Computed values

Mg8SiSn3, (111) slab, about 12 Å thick by HLE16 => ionization potential 3.85 eV
SrFe2O6 [P-31m] by SevenNet-l3i5 (machine-learned potential) (remark: not the ground state) => shear modulus (Hill average) 33.07 GPa, Young's modulus (Hill average) 87.47 GPa, elastic constant C11 155.5 GPa, elastic constant C12 76.37 GPa, elastic constant C13 55.95 GPa, elastic constant C33 90.13 GPa
Hf2MoO6 [C2/m] by GGA-PBEsol (remark: doubtful: the result may have an error that comes from the set-up or the analysis) => largest spin moment on one atom 1.199 μB
V11Pt [Immm] by GGA-PBEsol => density of states within about 0.4 eV of the Fermi level 1.131 states/eV per atom, shear modulus (Hill average) 63.05 GPa, Young's modulus (Hill average) 172.1 GPa, Poisson's ratio (Hill average) 0.365, longitudinal speed of sound in a polycrystal 6.075 km/s, transverse speed of sound in a polycrystal 2.802 km/s
Pt2Cu13 [P-1] by PET-OMAD-S (machine-learned potential) => bulk modulus 162 GPa
KNbO3 [Pm], Al substituting for Nb, 1 in 8 by r2SCAN meta-GGA (remark: doubtful: the cells may differ in a second way, such as a distortion that only some of them made, so their differences needn't come from the stated change) => calculated widest gap near the Fermi level 2.021 eV, calculated gap between filled and empty levels 0.000 eV
HfTi4N4 [I4/m], Ti_i[0] defect, 36-atom cell, from the pure elements by HSE06 hybrid DFT (remark: doubtful: it includes the strain energy of another functional's geometry) => defect formation energy 7.16 eV
ZnAlAsSe [R3m], (11-20)-oriented surface, 8.0 Å film by r2SCAN meta-GGA => ionization potential 5.86 eV
TiRhSi [Pnma] by r2SCAN meta-GGA => density of states within about 0.4 eV of the Fermi level 0.692 states/eV per atom, shear modulus (Hill average) 99.37 GPa, Young's modulus (Hill average) 256.0 GPa, Poisson's ratio (Hill average) 0.288, longitudinal speed of sound in a polycrystal 6.954 km/s, transverse speed of sound in a polycrystal 3.792 km/s
BaZn2GeSi [I4mm], Zn_Si[0] defect, 25-atom cell by TM => density of states within about 0.4 eV of the Fermi level 0.231 states/eV per atom
ScAsTe [Pnma], (010)-oriented surface, 3.9 Å film by WC => work function 4.76 eV
Ga4GeSb2Te [I-42m], Cd_Ga defect, 1 in 16 by optB88-vdW (remark: doubtful: it includes the strain energy of another functional's geometry) => substitution energy 0.62 eV
NaBi2NbO6 [P21/c], (010) surface, 6.0 Å film by GAM => ionization potential 5.85 eV
Ti2TaNbAl11Hg [P4/mmm] by optB88-vdW => density of states within about 0.4 eV of the Fermi level 0.436 states/eV per atom
Cs2BeO2 [C2/m], (010)-oriented surface, 11.7 Å film by GGA-PBEsol => surface energy 0.15 J/m²
Co2AlSi2 [P-3m1], Mo_Co defect, 1 in 12 by HSE06 hybrid DFT => density of states within about 0.4 eV of the Fermi level 0.261 states/eV per atom
cubic SnO2 [Pa-3], H_O defect, 1 in 16 by DFT-LDA (remark: doubtful: it includes the strain energy of another functional's geometry) => substitution energy 4.57 eV
SrAgIn2 [Cmcm], V_Ag[0] defect, 32-atom cell, from the pure elements by r2SCAN+SOC (remark: doubtful: it includes the strain energy of another functional's geometry) => defect formation energy 0.95 eV
Tl2ReCl6 [Fm-3m], (111)-oriented surface, 5.6 Å film by HSE06 hybrid DFT (remark: not the ground state) => ionization potential 6.81 eV
Cu4CoSnSiS7 [P1] by r2SCAN meta-GGA (remark: not the ground state) => bulk modulus 82 GPa
CsPbI3 [Cmcm], neutral Pb vacancy, 30-atom cell by GGA-PBEsol (remark: doubtful: the moment doesn't fit the electron count, so bands are partly filled on this k-mesh) => calculated widest gap near the Fermi level 2.169 eV, calculated gap between filled and empty levels 0.000 eV
Fe8Sn [I4/mmm], (101)-oriented surface, 12.9 Å film by r2SCAN meta-GGA => calculated band gap 0.00 eV
Ba6Hf3ZrO14 [Amm2] by GGA-PBEsol => volume 15.5 Å³ per atom
Ba4ZrTa2RuO12 [R-3m] by r2SCAN meta-GGA => density 7.361 g/cm³, mean distance to the nearest neighbour 2.176 Å, lattice constant a 5.873 Å, lattice constant c 29.35 Å, mean distance from Ru to its 6 nearest neighbours 2.112 Å, mean distance from Ta to its 6 nearest neighbours 2.004 Å
MgO [Fm-3m], Pb_Mg defect, 1 in 27 by HSE06 hybrid DFT => calculated widest gap near the Fermi level 3.936 eV, calculated gap between filled and empty levels 3.936 eV [experiment: undoped MgO (cubic, Fm-3m): band gap 7.5 eV]
A15 Nb3Ge, Sc_Ge defect, 1 in 8 by r2SCAN meta-GGA => substitution energy 1.54 eV
HfTa4C5 [I4/m] by r2SCAN meta-GGA => lattice constant a 7.101 Å, lattice constant c 4.495 Å, density 14.10 g/cm³, mean distance to the nearest neighbour 2.231 Å, shortest distance between two atoms 2.228 Å
PbSbO2I, (110) slab, about 11 Å thick (on the ordered crystal's own axes) by HISS => ionization potential 6.75 eV
CaPd4In2 [P4_2/mnm], (100)-oriented surface, 7.8 Å film by GGA-PBEsol => surface energy 1.27 J/m²
ScIn2GaO6 [Cm], Ga_In[0] defect (site 1 of 2), 30-atom cell by r2SCAN meta-GGA => mean outward shift of the defect site's first shell of neighbours -0.129 Å, largest shift of a host atom 0.310 Å
CoNi3Ag2Sb8 [Cm] by r2SCAN meta-GGA (remark: doubtful: it includes the strain energy of another functional's geometry) => energy of mixing from Co2AgSb4 and Ni2AgSb4 in the R-3m structure 10.94 meV/atom
Zr10Ga6N [P-31m], (10-11)-oriented surface, 8.7 Å film by HSE06 hybrid DFT => density of states within about 0.2 eV of the Fermi level 0.621 states/eV per atom